c-BN(110)/trigonal praseodymium oxyselenide (0001) heterointerface by r²SCAN+rVV10 with HSE06 band edges (remark: 4f levels left out) → Ev(film) - Ev(substrate) -0.98 eV, Ec(film) - Ec(substrate) 1.81 eV
cubic ruthenium aluminide (100)/tetragonal ditantalum boride (211) by r²SCAN+rVV10 → work of separation W_sep 5.98 J m⁻², shortest interfacial contact distance 2.09 Å, work function of the film minus that of the substrate 0.02 eV